DFT results

GGA-PBE predicts that the SnSiGe₂(101̄0) surface (No. 186) (3.6 Å slab, dangling bonds saturated with H) has an IP of 4.8 eV.
vdW-DF2 gives MgZnO2 (P3m1) a C44 of 49.94 GPa, a Poisson's ratio from the Hill-averaged bulk and shear moduli of 0.315, a longitudinal wave speed c_L in a polycrystal of 6.741 km s⁻¹, a speed of sound (shear waves, polycrystal) of 3.506 km s⁻¹ and a Debye temperature from elastic wave velocities of 498.5 K.
GGA-PBE predicts that the (311) surface of In (Fm-3m) (9.7 Å film) has a density of states within about 0.2 eV of the Fermi energy of 0.439 states/eV per atom.
RPBE gives a 2D form of 2H-tungsten ditelluride (3L) an IP of 4.4 eV.
r²SCAN gives a (001) slab of molybdenum digermanide (ca. 8 Å thick, outermost germanium exchanged for aluminum) a density of states within about 0.2 eV of the Fermi energy of 0.716 states/eV per atom.
GGA-PBEsol predicts that Sc₃In₂N₅ (No. 12) (remark: without LO-TO splitting) has a highest Γ-point phonon frequency of 577 cm^-1.
GGA-PBEsol gives PtCuGaAs (No. 156) a computed band-gap energy of 0.0 eV.
GGA-PBE predicts that MgCdO2 (P4/mmm) has a D_calc of 5.825 g/cm3, a ⟨d_NN⟩ of 2.290 Å, a Cd–neighbour distance averaged over the 6 closest atoms of 2.291 Å and a Mg–neighbour distance averaged over the 6 closest atoms of 2.291 Å.
HSE06@PBE gives the BaTaSbO₆(112̄0) surface (No. 149) (5.4 Å thick) an IP of 7.7 eV.
HSE06@PBE gives silver bismuth sulfide (No. 166) a computed band-gap energy of 1.1 eV. Experimentally, AgBiS2 (cubic distorted rocksalt, Fm-3m) has an optical gap of 0.9 eV (bulk).
GGA-PBEsol predicts that cesium bismuth molybdate (No. 164) has a formation energy per atom of -2.0 eV/atom.
r²SCAN gives a (110) film of LiAg (about 11 Å thick, with Gd for the outermost Li) (remark: doubtful) a density of states within about 0.2 eV of the Fermi energy of 0.496 states/eV per atom and a spin polarisation near the Fermi level of 21.68 %.
r²SCAN gives Fe7CoNi6 (P4/mmm) a density of states within about 0.4 eV of the Fermi energy of 0.616 states/eV per atom, a spin polarisation near the Fermi level of -58.88 % and a maximum spin magnetic moment on a single atom of 2.863 μB.
GGA-PBEsol gives neutral V_Mg (site 1 of 2) in Mg₂GeSiN₄ (No. 4) (32-atom supercell, referenced to the pure elements) a defect formation enthalpy ΔH_f of 6.4 eV.
GGA-PBEsol gives the IrSn₂(110) surface (No. 225) (9.0 Å thick) (remark: doubtful) a density of states within about 0.2 eV of the Fermi energy of 0.698 states/eV per atom.
GGA-PBE gives a 2D form of Pt₄S₄TeSe₃ (remark: doubtful) an E_vac − E_CBM of 4.9 eV.
r2SCAN+rVV10 predicts that NiClI (No. 160) has a computed band-gap energy of 0.8 eV.
GGA-PBE gives TiPtSi₂ (No. 31) a cell parameter a of 4.045 Å, a b of 5.654 Å, a unit-cell edge length c of 5.112 Å, a D_calc of 8.495 g/cm3, a ⟨d_NN⟩ of 2.564 Å and a closest atom–atom distance of 2.541 Å.
r²SCAN gives the MgPdO₂(101̄0) surface (No. 166) (3.5 Å thick) (remark: doubtful: it includes the strain energy of another functional's geometry) a surface energy of 1.0 J/m².
GGA-PBEsol gives S_N in Sr₂CN₂Cl₂ (No. 12) (doped with 12.5% sulfur) a computed width of the largest electronic gap close to E_F of 2.148 eV and a computed E_LUMO − E_HOMO of 0.746 eV.
LDA gives a 2D form of ZrSSe (No. 164) (thickness 1 layer) (remark: doubtful) an E_vac − E_CBM of 5.4 eV.
PBE+D3 gives Ga_Si (site 1 of 3) in 6H-silicon carbide (No. 186) (doped with 16.7% gallium) (remark: doubtful) a net spin magnetic moment per cell of 0.141 μB and a maximum spin magnetic moment on a single atom of 0.066 μB.
GGA-PBEsol predicts that Li₂Zn₃Te₄ (No. 215) has a m_e* of 0.11 m₀.
rev-vdW-DF2 gives CrPCl (No. 156) a cell parameter a of 3.451 Å, a unit-cell edge length c of 5.504 Å, a D_calc of 3.464 g/cm3, a ⟨d_NN⟩ of 2.354 Å and an avg. interlayer spacing of 5.504 Å.